Calculated properties

According to DD-PBE0 on HSE06 geometries, platinum at an interstitial site in alpha-aluminum oxide (charge +1, spin 1/2, about C1 symmetry, nucleus: Pt with 5 O at 2.02 to 2.31 Å and 1 Al at 2.19 Å, part of the defect and with the most spin) (remark: transition-metal guests' couplings missed their lab check; much of the isotropic part may be the PAW potential's error; the orbital term is left out, and may be large) has an isotropic hyperfine interaction a_iso with platinum-195 of -2472 MHz.
At the PBEsol on HSE06 geometries level, a platinum substitutional on silicon in 4H-silicon carbide (4H polytype, charge -1, spin 3/2, on the hexagonal site of Si, about C3v symmetry, nucleus: Pt with 4 C at 2.07 to 2.09 Å, part of the defect and with the most spin) (remark: transition-metal guests' couplings missed their lab check; much of the isotropic part may be the PAW potential's error; the orbital term is left out, and may be large) shows an isotropic hyperfine interaction a_iso with platinum-195 of -254 MHz.